Li<sub>2</sub>CaTa<sub>2</sub>O<sub>7</sub> (I4/mmm) by HSE06 hybrid DFT → heat of formation -2.87 eV per atom
Sr<sub>2</sub>CaHg<sub>2</sub> (I4/mmm), wavelength: 633, thickness: 10 by PBEsol, for the best-conducting or the mean polarisation (remark: above a zero of ε1 at 3.92 eV that is too damped to count) → ħω_p of the lowest plasmon (most conductive polarisation or polarisation average) 6.35 eV
SrGaSi (P-6m2) by r²SCAN, for the best-conducting or the mean polarisation → threshold energy for interband transitions to give ε″ = 1 (most conductive or averaged polarisation) 0.75 eV, ħω_p of the lowest plasmon (most conductive polarisation or polarisation average) 12.80 eV
Li<sub>5</sub>Ba<sub>3</sub>Zn<sub>4</sub> (P3m1) by r2SCAN meta-GGA → largest atom-resolved magnetic moment 0.16 μ_B, μ_0M_s 0.00 T, abs(P(E<sub>F</sub>)) 23 %
copper(III) fluoride (CuF<sub>3</sub>) (R-3c) by DFT-LDA → crystal density 4.64 g cm⁻³
FeP<sub>3</sub> (Pnma) by r2SCAN meta-GGA → calculated band gap 0.00 eV
MgPdSe (F-43m) by r2SCAN meta-GGA → cell volume per atom 19.1 Å^3/atom
TiGeO<sub>4</sub> (P2<sub>1</sub>2<sub>1</sub>2) by r2SCAN meta-GGA → ε<sub>inf</sub> 5.57, wavenumber of the lowest optical phonon at the Γ point 166 cm-1, maximum zone-center phonon frequency with LO-TO splitting 819 cm-1
CrFeAs<sub>4</sub> (P2/m) by HSE06 hybrid DFT → calculated band gap 0.00 eV
trirutile Al<sub>2</sub>TeO<sub>6</sub> by r²SCAN+rVV10 → calculated band gap 3.09 eV
LaPd<sub>2</sub>Si<sub>2</sub> (I4/mmm), wavelength: 633, thickness: 10 by PBEsol, for the best-conducting or the mean polarisation → ħω_p of the lowest plasmon (most conductive polarisation or polarisation average) 13.94 eV
NaYb3N (P63/mmc) by r²SCAN+rVV10 → crystal density 6.83 g cm⁻³, decomposition energy (negative if stable) 177 meV/atom, energy of cohesion 3.07 eV per atom, density of states at the Fermi energy 1.19 per eV per atom
BaRh<sub>2</sub>P<sub>2</sub> (I4/mmm) by r2SCAN meta-GGA → crystal density 6.79 g cm⁻³, decomposition energy (negative if stable) -95 meV/atom, energy of cohesion 5.03 eV per atom, density of states at the Fermi energy 0.66 per eV per atom
AgInP<sub>2</sub>Se<sub>6</sub> (R3) by r²SCAN+rVV10 (remark: or more) → m<sub>h</sub>* along the heaviest direction 50 m_e
VPdAu (Pnma) by a learned potential, Reuss's bound at 300 K, on a structure that the potential relaxed and DFT didn't → MLFF Reuss bound on the bulk modulus at T = 300 K 181.1 GPa
TbNiIn<sub>2</sub> (Cmcm) by PBEsol, at 300 K with vibrations → V(300 K) from PBEsol including phonons 20.34 Å^3/atom
rubidium aluminum chloride (Rb₃AlCl₆) (Fm3̄m, no. 225) by DFT-LDA → absorption length at 30.4 nm (TDDFT) 90.5 nm, absorption length at 58.4 nm (TDDFT) 10.2 nm, reflectance at a wavelength of 30.4 nm from time-dependent density functional theory 0.45 %, reflectance at a wavelength of 58.4 nm from time-dependent density functional theory 7.7 %, attenuation length at λ = 30.4 nm normalized to its value at λ = 58.4 nm 8.9
eta-Ta2N3 (Pnma) by r2SCAN meta-GGA → net magnetization 0.00 μB/atom
potassium hexafluoropalladate(IV) (K<sub>2</sub>PdF<sub>6</sub>) (P-3m1) by HSE06 hybrid DFT → calculated band gap 4.39 eV
Pd<sub>3</sub>InH (Pm-3m) by r2SCAN meta-GGA → resistivity ρ at 300 K 14.3 micro-ohm cm
KLuInF<sub>7</sub> (Amm2) by r²SCAN, of the electrons alone, at long wavelengths → optical index n 1.468, n<sub>max</sub> − n<sub>min</sub> 0.018
SrAl2SiO6 (Cmcm), temperature: 300 by r2SCAN meta-GGA → relative weight of four-phonon processes in the scattering of heat-conducting phonons at 300 K (r2SCAN Boltzmann transport) 3 %, phonon mean free path at which the normalized cumulative κ<sub>L</sub> reaches 0.5 (BTE with r2SCAN, T = 300 K) 23.2 nm
BaCaB8O14 (Pm) by DFT (PBEsol) → cell volume per atom 8.5 Å^3/atom
magnesite (magnesium carbonate) by HSE06 hybrid DFT → net magnetization 0.00 μB/atom
TbPd2In (Fm-3m) by r2SCAN meta-GGA → crystal density 10.47 g cm⁻³, decomposition energy (negative if stable) 15 meV/atom, density of states at the Fermi energy 0.49 per eV per atom
Ti<sub>2</sub>TcAg (P4/mmm) by DFT (PBE) → cell volume per atom 16.3 Å^3/atom
S<sub>2</sub>O<sub>5</sub> (P-1), gap: G0W0 by the Bethe-Salpeter equation (on r²SCAN's bands) → E<sub>b</sub>^BSE (lowest singlet exciton) 2.764 eV, splitting between the lowest singlet and the lowest bright exciton 7 meV, total oscillator strength f<sub>tot</sub> of the first bright exciton 1.59 per nm³, oscillator strength of the first bright exciton along its strongest polarization direction 4.8 per nm³, ΔE<sub>ST</sub> 1096.1 meV
perovskite calcium hafnium sulfide by r²SCAN with independent particles and HSE06's gap, where absorption reaches 1 per μm → threshold energy hν for an absorption coefficient of 1 per micron 2.49 eV
GaSeBr (P2<sub>1</sub>/c) by G0W0@r²SCAN → lowest direct r2SCAN+G0W0 bandgap 3.99 eV, lowest direct bandgap relative to the fundamental bandgap (one-shot GW from r2SCAN) 0.00 eV
La<sub>2</sub>ThO<sub>4</sub>Te (P4/mmm) by DD-r²SCANH with spin-orbit coupling → calculated band gap 3.12 eV
Rh<sub>3</sub>Pb<sub>3</sub>Sn<sub>4</sub> (Im-3m) by DFT (PBEsol) → PBEsol orientation-averaged coefficient of linear thermal expansion α at 300 K in the full quasiharmonic approximation 14.1 ppm/°C, magnitude ratio of negative to positive mode contributions to the CTE at 300 K (PBEsol) 0.0 %
antimony(III) oxide (Sb<sub>2</sub>O<sub>3</sub>) (Iba2) by r2SCAN meta-GGA → crystal density 5.56 g cm⁻³, decomposition energy (negative if stable) 23 meV/atom, energy of cohesion 4.11 eV per atom [observed: Sb2O3 (phase not stated): cohesive energy = 4.0547 eV per atom (0 K); Sb2O3 (valentinite, Pccn): density = 5.76 g/cm³ (printed as specific gravity)]